Computed values

formula  symmetry  case  method  remark  result  observed
cubic Mg₃CdTe₄  No. 215  Ta in an interstitial position, chemically ordered alloy  r2SCAN+rVV10 with HSE06 band edges  a lower state may be missing; spin-orbit coupling matters here, and is left out; less sure for a partly filled d or f shell; a charge may not be stable; an unsure finite-size correction; the host's gap may be too narrow  (+3/+2) level relative to the valence band maximum 0.20 eV; (+3/+2) level's depth below the conduction band minimum 2.55 eV  -
cubic calcium fluoride  -  Pd in an interstitial position  G0W0 from r2SCAN + r2SCAN relaxation energies  a lower state may be missing; less sure for a partly filled d or f shell; the host's gap may be too narrow; not converged with the cell's size; not checked against measurements  (+1/0) level relative to the valence band maximum 6.91 eV; (0/−2) level relative to the valence band maximum 9.21 eV  -
tetragonal GaAlSb₂  No. 115  Mo in an interstitial position, chemically ordered alloy  DD-RSH-CAM  a lower state may be missing; spin-orbit coupling matters here, and is left out; less sure for a partly filled d or f shell; this method missed its lab check  (+1/0) level relative to the valence band maximum 0.54 eV; donor ionization energy (+1/0) 0.62 eV  -
baddeleyite (zirconia)  -  Cu on the Zr site, M_tot = 1 μ_B at q = -2, M_tot = 0 μ_B at q = -3  DD-r2SCAN  -  (−2/−3) level relative to the valence band maximum 4.71 eV; (−2/−3) level's depth below the conduction band minimum 1.30 eV  -
HfZrO₄ (HZO)  No. 4  Mn on the Zr site, chemically ordered alloy  DFT-HSE06  less sure for a partly filled d or f shell; the host's gap may be too narrow; this method missed its lab check  (+1/0) level relative to the valence band maximum 0.87 eV; donor ionization energy (+1/0) 4.87 eV; acceptor ionization energy (0/−1) 1.79 eV; (0/−1) level's depth below the conduction band minimum 3.95 eV; (−1/−2) level relative to the valence band maximum 2.70 eV; (−1/−2) level's depth below the conduction band minimum 3.04 eV  -
4H-silicon carbide  -  defect pair of a missing C atom and a Si-on-C antisite defect, kk configuration on C sites, total magnetic moment 1 μ_B for q = -1 and 0 μ_B for q = -2  DFT-r2SCAN  the same atoms are lower as another defect; it has rearranged away from the named sites; this method missed its lab check  (−1/−2) level relative to the valence band maximum 2.42 eV; (−1/−2) level's depth below the conduction band minimum 0.18 eV  -
alpha-tellurium dioxide  -  P on the O site  r2SCAN with HSE06 band edges  the host's gap may be too narrow; the carriers probably lie mostly on the host's atoms; this method missed its lab check  (+3/+1) level relative to the valence band maximum 2.01 eV; (+3/+1) level's depth below the conduction band minimum 2.15 eV  -
diamond cubic Si  Fd-3m  C on Si's site next to interstitial Co, in its lowest form at each charge  DFT-HSE06  the pair may not be bound  (+1/0) level relative to the valence band maximum 0.53 eV; dε(+1/0)/dP, referenced to the VBM -28 meV/GPa; pressure derivative of the (+1/0) level depth below the conduction-band minimum 11 meV/GPa  -
cubic MgO (magnesium oxide)  No. 225  vanadium on the Mg site, M_tot = 1 μ_B at q = +2, M_tot = 2 μ_B at q = +1  DD-r2SCAN  -  (+2/+1) level relative to the valence band maximum 2.40 eV; (+2/+1) level's depth below the conduction band minimum 6.23 eV  -
m-hafnium oxide  -  oxygen–hafnium divacancy, on O bonded to 3 Hf at 2.08 Å on average, magnetization 0 μB per cell at charge 0 and 1 μB per cell at charge -1, not the lowest-energy form at charge 0  DD-r2SCAN  one charge is never the lowest (negative U)  acceptor ionization energy (0/−1) 2.00 eV; (0/−1) level's depth below the conduction band minimum 4.58 eV  -
tetragonal germanium dioxide  -  Be on the Ge site  G0W0 from r2SCAN + r2SCAN relaxation energies  may be too deep; the host's gap may be too narrow; the carriers probably lie mostly on the host's atoms; not converged with the cell's size; not checked against measurements  acceptor ionization energy (0/−1) 0.79 eV; (−1/−2) level relative to the valence band maximum 0.99 eV  -
beta-silicon nitride  -  Ta on the Si site  DFT-HSE06  spin-orbit coupling matters here, and is left out; less sure for a partly filled d or f shell; the host's gap may be too narrow; this method missed its lab check  (−1/−3) level relative to the valence band maximum 4.87 eV; (−1/−3) level's depth below the conduction band minimum 0.90 eV  -
α-alumina  -  Bi on the Al site, M_tot = 1 μ_B at q = +1, M_tot = 0 μ_B at q = 0  HISS  this method missed its lab check  (+1/0) level relative to the valence band maximum 3.33 eV; donor ionization energy (+1/0) 6.11 eV  -
wurtzite beryllium oxide  -  Ag on the Be site  G0W0 from r2SCAN + r2SCAN relaxation energies  less sure for a partly filled d or f shell; the carriers may be the host's own; a charge may not be stable; the host's gap may be too narrow; a doubtful quasiparticle; not converged with the cell's size; not checked against measurements  (+2/+1) level relative to the valence band maximum 1.36 eV  -
wurtzite aluminum nitride  No. 186  defect pair of Mg on the Al site and Li on the Al site, lowest-energy configuration for each charge state  DFT-r2SCAN  the pair may not be bound; not checked against measurements  (−1/−2) level relative to the valence band maximum 1.14 eV; dε(-1/-2)/dP, referenced to the VBM -1 meV/GPa; pressure derivative of the (-1/-2) level depth below the conduction-band minimum 43 meV/GPa  -
triclinic Ge₄SeS₃  No. 2  Bi on the S site, ordered-alloy cell, site 2i, Ge coordination number 3, mean interatomic distance to these Ge atoms 2.43 Å  r2SCAN+rVV10 with HSE06 band edges  spin-orbit coupling matters here, and is left out; this method missed its lab check  acceptor ionization energy (0/−1) 0.53 eV; (0/−1) level's depth below the conduction band minimum 1.09 eV  -
zincblende zinc selenide  No. 216  Pd on the Zn site  DD-RSH-CAM  less sure for a partly filled d or f shell  (+1/0) level relative to the valence band maximum 0.46 eV; donor ionization energy (+1/0) 2.62 eV; acceptor ionization energy (0/−1) 1.57 eV; (0/−1) level's depth below the conduction band minimum 1.52 eV  -
HfSiO4  I41/amd  B on Si's site next to F on O's site, in its lowest form at each charge  DD-r2SCAN  not checked against measurements  (+1/0) level relative to the valence band maximum 1.11 eV; dε(+1/0)/dP, referenced to the VBM -13 meV/GPa; pressure derivative of the (+1/0) level depth below the conduction-band minimum 37 meV/GPa  -
B4 zinc oxide  -  defect pair of a missing O atom and Cu on the Zn site, M_tot = 1 μ_B at q = 0, M_tot = 0 μ_B at q = -1  HISS  one charge is never the lowest (negative U); this method missed its lab check  acceptor ionization energy (0/−1) 2.38 eV; (0/−1) level's depth below the conduction band minimum 1.08 eV  -
InGaZnO4  P2/m  N on O's site next to interstitial H, with its cations ordered, on the O site with 2 Ga + 2 Zn neighbours at a mean 2.03 Å, net spin 1 μB at charge +1 and 0 μB at charge 0, in a metastable form at charge 0  HISS  one charge is never the lowest (negative U); the pair isn't bound at some charges; this method missed its lab check  (+1/0) level relative to the valence band maximum 2.04 eV; donor ionization energy (+1/0) 2.00 eV  -
sellaite (magnesium fluoride)  -  Au in an interstitial position  DFT-HSE06  a lower state may be missing; spin-orbit coupling matters here, and is left out; less sure for a partly filled d or f shell; the host's gap may be too narrow; the guest may have taken a host atom's site; this method missed its lab check  (+2/+1) level relative to the valence band maximum 2.83 eV; (+2/+1) level's depth below the conduction band minimum 6.63 eV  -
rhombohedral BaTiO3  R3m  Be on Ba's site  r2SCAN with HSE06 band edges  the carriers may be the host's own; a charge may not be stable; the host's gap is unsure; the carriers probably lie mostly on the host's atoms  (+2/0) level relative to the valence band maximum 0.91 eV; (+2/0) level's depth below the conduction band minimum 3.05 eV  -
h-BN  P63/mmc  Mg on B's site, net spin 2 μB at charge +1 and 1 μB at charge 0  HISS  it has rearranged away from the named sites; this method missed its lab check  (+1/0) level relative to the valence band maximum 1.26 eV; donor ionization energy (+1/0) 5.00 eV  -
InAlP2  P-4m2  Zn on In's site  DFT-HSE06  may be too deep; not checked against measurements  acceptor ionization energy (0/−1) 0.24 eV; (0/−1) level's depth below the conduction band minimum 2.03 eV  -
cubic InAl₃P₄  No. 215  Bi on the P site, chemically ordered alloy  DD-RSH-CAM  spin-orbit coupling matters here, and is left out  (+1/0) level relative to the valence band maximum 0.34 eV; donor ionization energy (+1/0) 2.21 eV  -
zincblende zinc sulfide  -  P on the S site, M_tot = 1 μ_B at q = 0, M_tot = 0 μ_B at q = -1  DFT-r2SCAN  this method missed its lab check  acceptor ionization energy (0/−1) 0.46 eV; (0/−1) level's depth below the conduction band minimum 2.25 eV  ZnS (phase not stated): defect level above the valence band 550 meV (for P, acceptor)
rutile titanium dioxide  No. 136  Fe on the Ti site, M_tot = 4 μ_B at q = +2, M_tot = 3 μ_B at q = +1  DFT-HSE06  one charge is never the lowest (negative U); the spin is unsure; depends on the cell's size; the host itself traps this carrier about as well  (+2/+1) level relative to the valence band maximum 0.39 eV; (+2/+1) level's depth below the conduction band minimum 3.03 eV  -
F adatom on freestanding monolayer 2H-WSe₂ under 2% biaxial tensile strain  -  -  DFT-HSE06  such values missed their lab check  (+1/0) level relative to the valence band maximum 0.35 eV; donor ionization energy (+1/0) 1.44 eV; ε(+1/0) vs. vacuum -5.21 eV; acceptor ionization energy (0/−1) 0.81 eV; (0/−1) level's depth below the conduction band minimum 0.98 eV; ε(0/-1) vs. vacuum -4.75 eV  -
A-lanthanum oxide  -  O self-interstitial, M_tot = 0 μ_B at q = 0, M_tot = 1 μ_B at q = -1, metastable state at q = 0  HISS  one charge is never the lowest (negative U); this method missed its lab check  acceptor ionization energy (0/−1) 2.64 eV; (0/−1) level's depth below the conduction band minimum 3.25 eV  -
N-doped amorphous Ga-Zn-O (one N_O, Ga:Zn = 2:1)  -  on a host O site, original nearest neighbours Ga (1.80 Å), Ga (1.84 Å) and Zn (2.13 Å)  DFT-r2SCAN  a learned potential made the glass; not checked against measurements, and a related check on crystals missed; one site in one model  (+1/−1) level relative to the valence band maximum 0.58 eV  -
1T-hafnium disulfide  -  Re on the Hf site  r2SCAN+rVV10 with HSE06 band edges  spin-orbit coupling matters here, and is left out; less sure for a partly filled d or f shell; a charge may not be stable  (+2/+1) level relative to the valence band maximum 0.08 eV; (+2/+1) level's depth below the conduction band minimum 1.77 eV; (+1/0) level relative to the valence band maximum 0.17 eV; donor ionization energy (+1/0) 1.68 eV; acceptor ionization energy (0/−1) 1.50 eV; (0/−1) level's depth below the conduction band minimum 0.36 eV  -
cubic InAl₃As₄  No. 215  Ru on the Al site, chemically ordered alloy  r2SCAN with HSE06 band edges  less sure for a partly filled d or f shell  (+1/0) level relative to the valence band maximum 0.83 eV; donor ionization energy (+1/0) 1.32 eV; acceptor ionization energy (0/−1) 1.51 eV; (0/−1) level's depth below the conduction band minimum 0.64 eV  -